Computed values

ωB97M-V/SMD//B3LYP-D4 predicts that the Si-O bond-breaking step in the wet etch of Si(CH3)3-OSiH3 (low-k organosilicate glass cluster model) by aqueous HF with H3PO4 (extra explicit H2O: 3, etchant: 1 mol/L, preassociated, pathway: direct, no adduct) (remark: this method missed its lab check; the change with temperature is unreliable) has a Gibbs energy barrier at 80 °C (largest rise from the reactants or any minimum reached first) of 111.0 kJ/mol, a log10 of the Eyring rate per bond in s⁻¹ (80 °C, 1 mol/L of preassociated etchant) of -3.5, a Gibbs energy barrier at 160 °C (largest rise from the reactants or any minimum reached first) of 127.6 kJ/mol and a log10 of the Eyring rate per bond in s⁻¹ (160 °C, 1 mol/L of preassociated etchant) of -2.4. r²SCAN-D4/SMD//B3LYP-D4 predicts that the aqueous cleavage of the Si-N bond of Si(NH2)3-N(CH3)SiH3 (a cluster model of SiCN) by OH⁻ (3 further explicit waters, etchant at 1 mol/L, associative path) (remark: this method missed its lab check; the change with temperature is unreliable; ωB97M-V's Si-N barriers are far below those from measured etch rates) has a log10 of the Eyring rate per bond in s⁻¹ (80 °C, 1 mol/L of etchant) of 2.1.